Computed values

1. Al5Co2 (C2/m), +2.4% equibiaxial strain in (100): DFT-LDA longest distance from Co to its first shell of neighbours 2.734 Å, strain normal to the (100) plane -2.248 %
2. NiCo3Si8 (Cmmm), ε_[010] = -1%, uniaxial: DFT (PBEsol) longest distance from Co to its first shell of neighbours 2.306 Å, mean transverse strain 0.379 %
3. Ni2PdCo (C2/m), ε_[100] = -1%, uniaxial: DFT (PBE) longest distance from Co to its first shell of neighbours 2.604 Å, mean transverse strain 0.292 %
4. FeCo (Amm2), -2.4% equibiaxial strain in (100): DFT (PBEsol) longest distance from Co to its first shell of neighbours 2.430 Å, strain normal to the (100) plane 1.751 %
5. Al4Co2MoW (Pmm2), +0.5% equibiaxial strain in (001): DFT (PBE) (remark: not the ground state) longest distance from Co to its first shell of neighbours 2.935 Å, strain normal to the (001) plane -0.486 %
6. Co2Fe (C2/m), ε_[001] = -1.5%, uniaxial: DFT (PBEsol) longest distance from Co to its first shell of neighbours 2.512 Å, mean transverse strain 0.426 %
7. CoFeO2 (P2/m), -1.5% equibiaxial strain in (100): DFT (PBEsol) longest distance from Co to its first shell of neighbours 2.097 Å, strain normal to the (100) plane 1.583 %
8. CoB (Pnma), -0.75% biaxial strain in the (001) plane: DFT (PBEsol) longest distance from Co to its first shell of neighbours 2.107 Å, strain normal to the (001) plane 0.641 %
9. Sn2Co3Mn3 (Amm2), -2% equibiaxial strain in (001): DFT (PBE) longest distance from Co to its first shell of neighbours 2.978 Å, strain normal to the (001) plane 1.824 %
10. Fe3CoB2 (Fmm2), +2.4% uniaxial strain along [010]: DFT (PBE) longest distance from Co to its first shell of neighbours 2.711 Å, mean transverse strain -0.568 %
11. RhCo2Ni (Pmm2): DFT (PBE) longest distance from Co to its first shell of neighbours 2.636 Å
12. CoMnY (Imma), +1% equibiaxial strain in (001): DFT (PBEsol) longest distance from Co to its first shell of neighbours 3.008 Å, strain normal to the (001) plane -1.054 %
13. CoRuMoNb (Pmmm), +1% equibiaxial strain in (100): DFT (PBEsol) longest distance from Co to its first shell of neighbours 2.776 Å, strain normal to the (100) plane -1.201 %
14. AlNiCo (Cm), -1% equibiaxial strain in (001): DFT (PBE) longest distance from Co to its first shell of neighbours 3.115 Å, strain normal to the (001) plane 1.055 %
15. Co2RhFe3 (Pmma), ε_[001] = +1.6%, uniaxial: DFT (PBE) longest distance from Co to its first shell of neighbours 2.995 Å, mean transverse strain -0.634 %
16. Fe3CoPd4Ni4 (Pmm2), +1.6% biaxial strain in the (001) plane: DFT (PBEsol) longest distance from Co to its first shell of neighbours 2.606 Å, strain normal to the (001) plane -1.789 %